{"formula": "hydroxylated hexagonal La2O3(0001), with 10.0 OH per nm²", "case": "C atom (bonded to 2 O and C, and to O of the surface) of intact adsorbed acetic acid, coverage 0.83 per nm²", "xc": "PBEsol ΔSCF on r2SCAN+rVV10 geometries", "remark": "its lab check passed, but had no case like this; one of several forms of this termination; the surface is metastable, as it has a lower form; at best metastable, as a reacted form is lower; a bond of the surface opens; a little less sure, as it converged slowly", "E_B(C 1s) (adsorbate-free surface E_vac = 0, calibrated to one experimental line) [eV]": 292.48}
{"formula": "TaBr5 on Al-terminated Al3Ta(110) with a preadsorbed CH3CH(CH2)CH3 density of 3.6 × 10¹⁴ cm⁻²", "case": "1.4 nm² of surface per periodic cell", "xc": "rev-vdW-DF2", "longest tantalum-bromine bond length in the adsorbate [Å]": 2.50}
{"formula": "α-cristobalite SiO2(101) surface with 4.9 single silanol groups per nm²", "case": "Ta atom (in a molecule with no bond to the surface; bonded to 5 N) of intact adsorbed Ta(NMe2)5, adsorption density 0.61 nm⁻²", "xc": "r2SCAN on r2SCAN+rVV10 geometries", "remark": "at best metastable, as a reacted form is lower", "ground-state partial charge on Ta from Bader analysis [e]": 2.54, "Bader charge of Ta with the core hole (hole charge included) [e]": 2.23, "Bader electrons gained by the adsorbate upon core-hole creation (overestimates the charge transfer)": 0.05}
{"formula": "hydroxylated α-Al2O3(1-102), with 4.1 terminal OH and 4.1 bridging OH per nm², after adsorbing 0.8 HCl per nm²", "case": "reaction HCl(g) → HCl(surface, split or whole), simulation cell with a 1.22 nm² cross-section parallel to the surface", "xc": "rev-vdW-DF2//r2SCAN+rVV10", "remark": "not checked against measurements; the starting surface has a lower form", "mean ΔE_rxn from zero up to this coverage [eV]": -2.07}
{"formula": "the reactant complex of the gas-phase ligand exchange MoCl5 + Al(C2H5)3 → Mo(C2H5)Cl4 + Al(C2H5)2Cl", "case": "doublet", "xc": "PBE0-D3(BJ)//ωB97X-D3(BJ)", "remark": "not checked against measurements", "enthalpy relative to the separated reactants at 298 K [kJ mol⁻¹]": -44.9}
{"formula": "amorphous oxide of In and Ga in the atomic ratio 1:2", "case": "O atom (bonded to 1 In and 2 Ga; 2.99 Å from the defect) at an O vacancy holding one H (charge -1; as H on metal; the missing O was bonded to 1 In and 2 Ga; nearest metals Ga at 1.7 Å, Ga at 1.9 Å, In at 2.2 Å, In at 3.2 Å and Ga at 3.5 Å)", "xc": "r²SCAN", "remark": "such values missed their lab check; a learned potential made the glass; the structure isn't a minimum in HSE06; metals trap two of the electrons, and in HSE06 such forms are almost never as stable as charge +1", "¹⁷O C_Q [MHz]": -4.66, "EFG asymmetry parameter η": 0.88}
{"formula": "pristine platinum (111) substrate", "case": "surface Pt atom (bonded to H and 9 Pt; level with the adsorbate-free surface's top heavy atom; one of 2 alike) beside reacted SiHMe3 (split into C3H9Si (on Pt) and H (on Pt)), adsorption density 0.94 nm⁻²", "xc": "PBEsol ΔSCF on r2SCAN+rVV10 geometries", "remark": "its lab check passed, but had no case like this; other products may be lower", "Pt 4f7/2 BE (vs. E_F, one-point calibration to experiment) [eV]": 70.85, "E_B(Pt 4f7/2) − E_B(substrate Pt 4f7/2) [eV]": -0.21}
{"formula": "aqueous dissociation ([Sn(NH2OH)(H2O)4]^2+ = [Sn(NH2OH)(OH)(H2O)2]^+ + H2O + H^+)", "case": "ligand, in any protonation state: hydroxylamine", "xc": "ωB97M-V/SMD//B3LYP-D4 with 12 explicit outer waters", "remark": "this method missed its lab check; the method's mean absolute error on like measurements is 1.6 log units", "acidity constant pK_a at 25 °C": 1.8, "ΔG°_rxn(25 °C) [kJ mol⁻¹]": 10.2}
{"formula": "Ni(EtCp)2 adsorbed on Ni/Si-terminated NiSi(010) (axes b < a < c)", "xc": "r2SCAN+rVV10//rev-vdW-DF2", "remark": "the same calculation in rev-vdW-DF2 missed its lab check", "adsorption energy E_ads (negative = bound) [eV]": -2.37, "formation energy with Ni(s), CH4(g) and H2(g) as reference states [eV]": 14.26}
{"formula": "lone tantalum (Ta) atom on free-standing pristine monolayer 1H-MoS2, lattice stretched 2% in both in-plane directions", "xc": "rev-vdW-DF2 on r2SCAN+rVV10 geometries", "remark": "not checked against measurements; a trap on the path costs more to leave", "penetration barrier through the sheet from the landing site [eV]": 0.64}
{"formula": "clean monoclinic HfO2(001) surface", "case": "intact adsorbed CoCp(CO)2, adsorption density 0.95 nm⁻²", "xc": "r2SCAN on r2SCAN+rVV10 geometries", "remark": "the surface is metastable, as it has a lower form; a bond of the surface opens", "adsorbate-induced VL shift vs. the surface before adsorption [eV]": -0.47}
{"formula": "amorphous oxide of Ga and Zn in the atomic ratio 5:1", "case": "O atom (neighbours Ga at 1.85 Å (which has 5 O), Ga at 1.87 Å (4 O), Ga at 2.02 Å (5 O); 1.45 Å from the defect) at an O vacancy (charge +2; the missing O was bonded to 3 Ga; nearest metals Ga at 1.8 Å, Ga at 2.0 Å, Ga at 2.4 Å, Ga at 3.2 Å and Ga at 3.2 Å)", "xc": "LAK on r2SCAN geometries", "remark": "such values missed their lab check; a learned potential made the glass", "¹⁷O C_Q [MHz]": 5.63, "EFG asymmetry parameter η": 0.20}